When a Ge vacancy near the interface of GeO2 on Ge(001) (2.1 Å into the Ge from interface 1, at a site bonded to 4 Ge) is calculated with r2SCAN meta-GGA (remark: one site in one model; the defect moves or rebonds away from this site; includes a wider rearrangement of the stack; not converged with the cell's size; the same calculation in HSE06 missed its lab check), the (0/-1) charge transition level above the Ge VBM is 0.01 eV and the (-1/-2) charge transition level above the Ge VBM is 0.21 eV.

We ran HSE06 hybrid DFT on missing O atom near the interface of a HfO2 film on Ge(001) (0.4 Å into the amorphous HfO2 from interface 1, the upper (001) face of Ge against HfO2) (remark: one site in one model; one charge is only metastable; this method missed its lab check) and found that its (0/-2) charge transition level above the Ge VBM is 0.81 eV.

When a Ge vacancy near the interface of pseudomorphic Ge on Si(001) (0.7 Å into the Ge from interface 1, at a site bonded to 2 Ge + 2 Si) is calculated with HISS (remark: one site in one model; the same calculation in HSE06 missed its lab check), the (0/-1) charge transition level above the Ge VBM is 0.16 eV and the (-1/-2) charge transition level above the Ge VBM is 0.44 eV.

When an O vacancy with added N near the interface of Al2O3 on Ge(001) (0.4 Å into the amorphous Al2O3 from interface 1, the upper (001) face of Ge against Al2O3) is calculated with r2SCAN meta-GGA (remark: one site in one model; the same calculation in HSE06 missed its lab check), the (0/-1) charge transition level above the Ge VBM is 0.05 eV.